WC gives In$_{4}$PAs$_{2}$Sb (P$\bar{4}$m2) (remark: doubtful: it includes the strain energy of another functional's geometry) a heat of formation of -0.15 eV atom⁻¹.

DFT (r2SCAN) gives CsNaZn$_{2}$P$_{2}$ (cesium sodium zinc phosphide) (P4mm) a heat of formation of -0.49 eV atom⁻¹.

PET-MAD-S 1.6 (machine-learned potential) predicts that NaSnF$_{2}$Cl (P2$_{1}$/m) has a heat of formation of -2.30 eV atom⁻¹.

N12 gives the Rh-Au compound RhAu$_{5}$ (C2/m) a heat of formation of 0.08 eV atom⁻¹.

RPA@PBEsol gives the Sc-Ta-Mo-Ir compound ScTaMoIr (F$\bar{4}$3m) (remark: doubtful: it includes the strain energy of another functional's geometry) a heat of formation of -0.47 eV atom⁻¹.

DFT (r2SCAN) gives Mn$_{2}$RhN (manganese rhodium nitride) (P$\bar{6}$m2) (remark: doubtful: a missing or small moment may come from starting with too little spin, or none) a heat of formation of -0.04 eV atom⁻¹.

hybrid DFT (HSE06) gives BiNbO4 (P2/c) a heat of formation of -2.19 eV atom⁻¹.

LAK gives LuYIn6 (P4/mmm) (remark: doubtful: it includes the strain energy of another functional's geometry) a heat of formation of -0.41 eV atom⁻¹.

DFT (PBEsol) gives RbBrF$_{6}$ (R$\bar{3}$m) a heat of formation of -1.60 eV atom⁻¹.

SCAN+rVV10 gives Nb3Co8Zn (P3m1) (remark: doubtful: it includes the strain energy of another functional's geometry) a heat of formation of -0.07 eV atom⁻¹.

DFT (r2SCAN) predicts that PuAsTe (P4/nmm) has a heat of formation of -1.17 eV atom⁻¹.

DFT (r2SCAN) gives Sr$_{3}$Ru$_{2}$Se$_{7}$ (strontium ruthenium selenide) (I4/mmm) a heat of formation of -1.05 eV atom⁻¹.

hybrid DFT (HSE06) gives the Co-Pt-Ag-Al compound CoPt$_{2}$AgAl$_{4}$ (Pmmm) (remark: doubtful: it relaxed to a cell whose proportions differ from the given one's by over 8%) a heat of formation of -0.70 eV atom⁻¹.

DFT (PBEsol) gives VNb$_{2}$Cr$_{2}$N$_{5}$ (vanadium niobium chromium nitride) (Imm2) a heat of formation of -0.90 eV atom⁻¹.

DFT (PBEsol) predicts that MgTiSi$_{2}$O$_{7}$ (C2) has a heat of formation of -2.96 eV atom⁻¹.

rev-vdW-DF2 gives HfMoS$_{2}$Te$_{2}$ (P$\bar{6}$m2) a heat of formation of -0.89 eV atom⁻¹.